Sc3WRu4 in R-3m, #166 was studied in DFT (r2SCAN), where its worst-axis ρ0λ equals 16.9 ×10⁻¹⁶ Ω m².

Within DFT (r2SCAN), YSc2Mg2 in Cmcm, #63 is found to have a worst-axis ρ0λ of 43.3 ×10⁻¹⁶ Ω m² and a degree of spin polarization of the current of 0.0 %.

Within DFT (r2SCAN), TiPd12Bi3 in P4/mmm, #123 is found to have a worst-axis ρ0λ of 23.4 ×10⁻¹⁶ Ω m².

Within DFT (r2SCAN), Sc2Pt2CuZn in Ibam, #72 is found to have a worst-axis ρ0λ of 18.2 ×10⁻¹⁶ Ω m².

Within r2SCAN+rVV10, CaYbSbI in R3m is found to have a worst-axis ρ0λ of 415 ×10⁻¹⁶ Ω m².

TiMnPt2Ga2 in P-3m1, #164 was studied in DFT (r2SCAN), where its worst-axis ρ0λ equals 12.1 ×10⁻¹⁶ Ω m² and its degree of spin polarization of the current equals 13 %.

Within DFT (r2SCAN), Nb10Ga3Sn3 in Fmm2 is found to have a worst-axis ρ0λ of 24.8 ×10⁻¹⁶ Ω m².

Within DFT (r2SCAN), Y3Pd2In4 in P-6, #174 is found to have a worst-axis ρ0λ of 68.6 ×10⁻¹⁶ Ω m².